We ran HSE06 ΔSCF on r2SCAN+rVV10 geometries on a surface Hf atom (bonded to 4 O and 3 Cl, and to O of the adsorbate; 1.9 Å below the adsorbate-free surface's top heavy atom) beside intact adsorbed HCOOH on monoclinic HfO<sub>2</sub>(-111) chlorinated to 2.3 terminal and 6.9 bridging Cl per nm² (coverage 0.76 × 10¹⁴ cm⁻²) (remark: its lab check passed, but had no case like this; less sure for a transition metal in a compound) and found that its Hf 4f7/2 CLS relative to the substrate component is 0.42 eV. We ran r2SCAN+rVV10 on Y–Ge co-doped polar o-phase HfO<sub>2</sub> (Pca2_1) with Y on 12.5% and Ge on 6.25% of cation sites, compensated by vacancies on 3.12% of O sites (stress-free, one Hf<sub>26</sub>Y<sub>4</sub>Ge<sub>2</sub>O<sub>62</sub> SQS, monodomain, 1 = long axis, 3 = polarization direction with fluorite as the nonpolar reference) (remark: functionals disagree widely) and found that its e33^clamped-ion is 0.49 C/m² and its e33^int is -1.51 C/m². We ran r2SCAN ΔSCF on HSE06 geometries on a Zn atom (bonded to 4 O at 1.88 to 2.22 Å; 2.3 Å from the defect's centre; 1.5 Å into the amorphous InGa3Zn2O8 from the interface) at interstitial H (charge +1; 0.9 Å into the amorphous InGa3Zn2O8 from the interface) in a stack of all-amorphous Al<sub>2</sub>O<sub>3</sub>-on-InGa<sub>3</sub>Zn<sub>2</sub>O<sub>8</sub> stack (remark: atoms' shifts narrowly missed their lab check; one small model of the interface) and found that its Zn 2p binding energy shift relative to the average inside the defect-free amorphous InGa<sub>3</sub>Zn<sub>2</sub>O<sub>8</sub> is 1.02 eV. We ran HSE06 on Rh replacing Nb in B-niobium(V) oxide (remark: less sure for a partly filled d or f shell; the host's gap is unsure) and found that its charge-state transition level (+/0) referenced to the VBM is 1.10 eV and its charge-state transition level (+/0) under the CBM is 2.99 eV. We ran PBEsol on rescaled r2SCAN geometries (VASP) on scandium replacing aluminum at the intrinsic stacking fault on the (111) plane in aluminum nitride (F-43m, cubic) (0 charge state, referenced to the corresponding site in the bulk) (remark: not checked against measurements) and found that its E<sub>seg</sub> (hexagonal stacking, 0.3 Å from the fault midplane toward the cation face) is -0.050 eV, its site energy at 2.2 Å from the fault center toward the anion face (hexagonal stacking) is 0.017 eV and its E<sub>seg</sub> (cubic stacking, 2.8 Å from the fault midplane toward the cation face) is -0.083 eV. When a surface N atom (bonded to 2 Si, and to Zr of the adsorbate; 0.2 Å below the adsorbate-free surface's top heavy atom; one of 3 alike) beside intact adsorbed Zr(NEtMe)4 on bare (0001)-oriented β-Si<sub>3</sub>N<sub>4</sub> surface (coverage 0.67 × 10¹⁴ cm⁻²) is calculated with r2SCAN ΔSCF on r2SCAN+rVV10 geometries (remark: its lab check passed, but had no case like this; the surface is metastable, as it has a lower form; partly dissociated, with a bond stretched by over 18%), the N 1s binding energy (referenced to the vacuum level of the adsorbate-free surface, calibrated to one measured line) is 401.88 eV, the N 1s CLS relative to the substrate component is -0.76 eV, the initial-state term of ΔE<sub>B</sub>(N 1s) relative to the substrate line is -0.41 eV and the final-state (screening) contribution to the N 1s binding energy shift from the substrate line is -0.35 eV. When Te replacing As paired with C replacing As in zinc-blende gallium(III) arsenide (F-43m, cubic) (charge-state-specific ground-state geometry) is calculated with HSE06, the change in defect formation energy at -1.5% volumetric strain under hydrostatic deformation, charge state 0 is -108 meV, the change in defect formation energy at +1.5% volumetric strain under hydrostatic deformation, charge state 0 is 103 meV, the E<sub>f</sub>(ε) − E<sub>f</sub>(0) for charge state q = 0, biaxial strain ε = -2% in the (001) plane, most favorable orientation is -179 meV, the E<sub>f</sub>(ε) − E<sub>f</sub>(0) for charge state q = 0, biaxial strain ε = +2% in the (001) plane, most favorable orientation is 137 meV, the strain-induced shift in formation energy for the lowest-energy defect orientation, uniaxial stress along [110], -1% strain, q = 0 is -44 meV and the strain-induced shift in formation energy for the lowest-energy defect orientation, uniaxial stress along [110], +1% strain, q = 0 is 27 meV. We ran RPBE on interstitial C next to a vacancy of Hf in HfSi2 (Cmcm) (remark: not checked against measurements) and found that its E<sub>f</sub> − E<sub>f</sub>,min for C sites, Hf-rich limit bounded by zero native defect formation energy is 1.63 eV, its E<sub>f</sub> − E<sub>f</sub>,min for C sites, Si-rich limit bounded by zero native defect formation energy is 0.00 eV and its formation energy relative to the most stable C site, at the midpoint of the chemical potential range is 0.34 eV. We ran RPBE//rev-vdW-DF2 on the reaction Si3H8* → SiH3SiH2* + SiH3* on Co/Si-terminated CoSi(100) precovered with 1.9 (EtCp) per nm² (cell cross-section 1.56 nm^2) and found that its reverse activation barrier from the separately adsorbed products is 1.26 eV and its apparent activation energy relative to the gas-phase reactant is -0.77 eV. When Mo((CH3)3CN)2(N(CH3)2)2 adsorbed on Si-terminated tetragonal MoSi2(112) precovered with 2.4 N(CH3)2 per nm² (cell cross-section 1.65 nm^2) is calculated with r2SCAN+rVV10//rev-vdW-DF2 (remark: the same calculation in rev-vdW-DF2 missed its lab check on clean surfaces), the ΔE<sub>ads</sub> (negative for stable adsorption) is -2.68 eV. When an In atom (bonded to 6 O; 3.89 Å from the defect) at an O vacancy holding two H (charge 0; as two H on metals; the missing O was bonded to 2 In and 1 Zn; nearest metals Zn at 2.0 Å, In at 2.2 Å, In at 2.5 Å, Zn at 2.7 Å and In at 3.5 Å) in amorphous ternary oxide containing indium and zinc in a mole ratio of 5 to 1 is calculated with HSE06 on r2SCAN geometries (remark: such values missed their lab check, which had only other elements; a learned potential made the glass; includes a lasting rearrangement of the glass), the ¹¹⁵In quadrupole coupling C_Q (eQV_zz/h) is -203 MHz. When an extra Co atom in amorphous Zn2SiO4 (mean over cells' lowest sites) is calculated with HSE06 on r2SCAN geometries (remark: not checked against measurements; a learned potential made the glass), the charge-state transition level (3+/2+) referenced to the VBM is 0.45 eV.